Calculated properties

compound; system; method; remark; d(Si–H) at the transition state for the bond being cleaved [Å]; magnitude of the imaginary frequency at the transition state in the rigid-slab approximation [cm⁻¹]; net charge on the adsorbate at the saddle point (Bader partitioning) [e]; change in forward activation energy on including zero-point energy [eV]
SiH3Cl* dissociation to SiH2Cl* + H* on the (112) face of Si-terminated tetragonal MoSi2 carrying 1.8 C6H6 per nm²; cell cross-section 1.65 nm^2; rev-vdW-DF2; DFT didn't follow the whole path; 1.58; 170; -0.27; -0.09
the reaction SiH3N(CH3)2* → SiH2N(CH3)2* + H* on Si-terminated IrSi(011) (axes b < a < c) precovered with 7.6 Cl per nm²; 1.57 nm² cell; rev-vdW-DF2; the layer rearranges into a higher form than its reference, and a lower one may exist; 1.61; 51; 0.05; 0.06
SiH4* → SiH3* + H* on the Si-terminated CoSi2(111) surface with 3.4 acac/nm² preadsorbed; 1.49 nm² cell, acac: acetylacetonate; rev-vdW-DF2; "the layer has a lower arrangement that the search missed; the surface itself rearranges; counts from the reactant's rearranged layer; the top may be too high, as its layer is in a higher form than the reactant's"; 1.64; 408; -0.22; -0.04
reaction SiH3Cl* → SiH2Cl* + H* on Si-terminated PtSi(011) (axes b < a < c) precovered with 15.8 Si per nm²; cell cross-section 1.58 nm^2; rev-vdW-DF2; the search may have missed a lower arrangement of the layer; 1.62; 206; -0.24; -0.06
dissociation of adsorbed SiH3CH2CHCH2 into adsorbed SiH2CH2CHCH2 and H on Ni/Si-terminated NiSi(010) (b < a < c setting); -; rev-vdW-DF2; -; 2.32; 430; -1.18; -0.05
SiHCl3* → SiCl3* + H* on the Si-terminated Mo3Si(110) surface with 3.0 CO/nm² preadsorbed; cell cross-section 1.35 nm^2; rev-vdW-DF2; -; 1.58; 69; -0.11; -0.02
elementary step *SiH2OCH(CH3)2 → *SiHOCH(CH3)2 + *H on the Si/Ti-terminated (131) facet of TiSi2 (C54 structure, a < b < c); -; rev-vdW-DF2; -; 3.06; 365; -0.73; -0.09